| Formula | Space group | Case | Method | Remark | Shortest Ir–O bond length at peak stress among bonds present in the unstrained crystal [Å] | Maximum Ir–O bond length at peak stress (bonds as defined in the unstrained crystal) [Å] |
|---|---|---|---|---|---|---|
| IrO2 | P42/mnm | rutile-type structure, in tension along [110], other stresses relaxed | r²SCAN | past the first instability in r2SCAN | 1.92 | 2.31 |